DFT results

[PET-OMAD-S (machine-learned potential)] trigonal Al2PAs [P3m1, no. 156], +2.4% (0001) biaxial strain, out-of-plane dimension fixed (remark: without LO-TO splitting): maximum zone-center phonon frequency (no LO-TO splitting) = 389 cm^-1
[PET-MAD-S 1.6 (machine-learned potential)] CaMg2PAs [P3m1] (remark: without LO-TO splitting): maximum zone-center phonon frequency (no LO-TO splitting) = 313 cm^-1
[r2SCAN meta-GGA] tetragonal FeCeGe3 [I4mm, no. 107], ε_[001] = -1%, uniaxial (remark: without LO-TO splitting): maximum zone-center phonon frequency (no LO-TO splitting) = 329 cm^-1
[DFT-LDA] cubic NbAlO4 [F-43m, no. 216] (remark: without LO-TO splitting): maximum zone-center phonon frequency (no LO-TO splitting) = 1035 cm^-1
[GGA-PBEsol] orthorhombic AlRu3Ta2 [Cmmm, no. 65] (remark: without LO-TO splitting): maximum zone-center phonon frequency (no LO-TO splitting) = 325 cm^-1
[r2SCAN meta-GGA] trigonal ZrMg2N2 [P-3m1, no. 164], ε_[0001] = -2%, uniaxial (remark: without LO-TO splitting): maximum zone-center phonon frequency (no LO-TO splitting) = 495 cm^-1
[PBEsol+SOC] Cs2MgH4 [I4/mmm] (remark: without LO-TO splitting): maximum zone-center phonon frequency (no LO-TO splitting) = 1029 cm^-1
[r2SCAN meta-GGA] orthorhombic Zn2MgS3 [Cmc21, no. 36] (remark: without LO-TO splitting): maximum zone-center phonon frequency (no LO-TO splitting) = 353 cm^-1
[GGA-PBEsol] Cd3As2O8 [P-1] (remark: without LO-TO splitting): maximum zone-center phonon frequency (no LO-TO splitting) = 809 cm^-1
[MACE-MPA-0 (machine-learned potential)] rhombohedral InLiO2 [R-3m, no. 166] (remark: without LO-TO splitting): maximum zone-center phonon frequency (no LO-TO splitting) = 474 cm^-1
[HSE06 hybrid DFT] LaZrN2I [P21/m], at 2 GPa (remark: without LO-TO splitting): maximum zone-center phonon frequency (no LO-TO splitting) = 691 cm^-1
[PET-MAD-S 1.6 (machine-learned potential)] rhombohedral PtCaF [R-3m, no. 166] (remark: without LO-TO splitting): maximum zone-center phonon frequency (no LO-TO splitting) = 327 cm^-1
[GGA-PBEsol] Zn5Hg3S8 [P3m1] (remark: without LO-TO splitting): maximum zone-center phonon frequency (no LO-TO splitting) = 335 cm^-1
[GGA-PBEsol] Ge5Si2C [Cmm2], at 4 GPa (remark: without LO-TO splitting): maximum zone-center phonon frequency (no LO-TO splitting) = 621 cm^-1
[GGA-PBEsol] rhombohedral PbNa2GeCl6 [R3, no. 146] (remark: without LO-TO splitting): maximum zone-center phonon frequency (no LO-TO splitting) = 240 cm^-1
[r2SCAN meta-GGA] orthorhombic B5P2As2Sb [Imm2, no. 44] (remark: without LO-TO splitting): maximum zone-center phonon frequency (no LO-TO splitting) = 767 cm^-1